{"compound": "β-Si₃N₄(0001) with 6.0 OH/nm² and 6.0 NH/nm²", "system": "band of the N-H stretch of hydrogen-bonded NH bonded to two Si (2 modes per cell) at the reacting site before the step O-H* + HfCl4 → O-HfCl3* + HCl, 1.5 nm² per periodic cell", "method": "GGA-PBEsol", "remark": "not checked against measurements", "absolute IR intensity A per cell (E-field perpendicular to the surface) [km/mol]": 10}
{"compound": "HfO₂ on SiO₂/Si(001)", "system": "Si atom (bonded to 1 O at 1.68 Å and 3 Si at 2.39 to 2.54 Å; 1.3 Å from the defect's centre; 0.4 Å into the Si from the Si/SiO2 interface at the channel's lower face) at an O vacancy (charge 0; 0.2 Å into the Si from the Si/SiO2 interface at the channel's lower face) in a stack", "method": "r²SCAN ΔSCF on HSE06 geometries", "remark": "atoms' shifts narrowly missed their lab check; one small model of the interface; the frozen core made Si's shifts 12% too large in test molecules", "Si 2p binding energy shift with respect to the average in the interior of defect-free silicon [eV]": 1.30}
{"compound": "a-Zr₂Al₂O₇", "system": "one triplet O2 molecule, at rest in the lowest-energy site of one cell, centered 0.97 Å from the nearest atom of the pristine glass, shortest contact O–Al 2.00 Å", "method": "r²SCAN+rVV10", "remark": "a learned potential made the glass; bonds of the glass change; the search can miss sites where the gas takes an electron or reacts", "net molecular charge (Bader) [e]": -0.26, "fraction of the free-molecule spin retained on the molecule": 0.88, "separation of the bonded atoms in the molecule [Å]": 1.236, "largest atomic displacement u_max (glass atoms only) [Å]": 1.92, "deformation energy of the glass [eV]": 0.64, "residual strain energy after gas removal [eV]": 0.13}
{"compound": "4H-SiC", "space_group": "P63mc", "system": "Ga on Si's site next to interstitial O, 4H polytype, charge 0, spin 1/2, on the quasi-cubic site of Si, about Cs symmetry, nucleus: Si with 4 C at 1.81 to 1.88 Å, 1.81 Å from the atom with the most spin, mean of 2 alike", "method": "r²SCAN on HSE06 geometries", "site spin magnetisation (Voronoi-cell integration) [electrons]": 0.004}